Formula; System; Functional; Remark; Result
bilayer of α-In2Se3-type Al2Se3 (fourfold side down) in AbBcA AbBcA stacking; site order: bottom to top, uppercase = anion; optB86b-vdW; "not checked against measurements; rough, as the gap is nearly or fully closed"; out-of-plane potential difference (top minus bottom, in vacuum) -3317.1 mV
a bilayer of PtSSe (S-Pt-Se from the bottom) on SnS2 in AbC AcB stacking; sites lettered from the bottom, anions in capitals, strained to a common lattice; rev-vdW-DF2; not checked against measurements; "out-of-plane potential difference (top minus bottom, in vacuum) 697.9 mV; rigid-layer shear (C) mode frequency 16.8 1/cm; wavenumber of the rigid-layer breathing mode 31.2 1/cm"
bilayer of GaSe-type GaInS2 (S-Ga-In-S from the bottom) on HfSe2 midway between AbC AccA and AbC BaaB stacking; stacking notation starts at the bottom, capitals mark anions, common in-plane lattice imposed on the layers; HSE06-D3(BJ) on r²SCAN+rVV10 geometries; not checked against measurements; out-of-plane potential difference (top minus bottom, in vacuum) -397.5 mV
bilayer of GaSe-type Ga2SSe (S-Ga-Ga-Se from the bottom) on GaS in AbbA BaaB stacking; stacking notation starts at the bottom, capitals mark anions, common in-plane lattice imposed on the layers; HSE06-D3(BJ) on r²SCAN+rVV10 geometries; not checked against measurements; out-of-plane potential difference (top minus bottom, in vacuum) 211.2 mV
a bilayer of SnSSe (Se-Sn-S from the bottom) on GaSe in AbbA CaB stacking; sites lettered from the bottom, anions in capitals, strained to a common lattice; optB86b-vdW; not checked against measurements; "out-of-plane potential difference (top minus bottom, in vacuum) -356.8 mV; rigid-layer shear (C) mode frequency 14.4 1/cm; wavenumber of the rigid-layer breathing mode 26.1 1/cm"
a bilayer of GaSe-type Ga2SSe (S-Ga-Ga-Se from the bottom) on SnS2 in AbC CaaC stacking; sites lettered from the bottom, anions in capitals, strained to a common lattice; rev-vdW-DF2; not checked against measurements; out-of-plane potential difference (top minus bottom, in vacuum) 289.3 mV
a bilayer of ZrSSe (S-Zr-Se from the bottom) midway between AbC AcB and AbC BaC stacking; sites lettered from the bottom, anions in capitals; optB86b-vdW; not checked against measurements; out-of-plane potential difference (top minus bottom, in vacuum) -60.8 mV
bilayer of PtSSe (S-Pt-Se from the bottom) on GaS midway between AbbA BaC and AbbA CbA stacking; stacking notation starts at the bottom, capitals mark anions, common in-plane lattice imposed on the layers; HSE06-D3(BJ) on r²SCAN+rVV10 geometries; not checked against measurements; out-of-plane potential difference (top minus bottom, in vacuum) 673.7 mV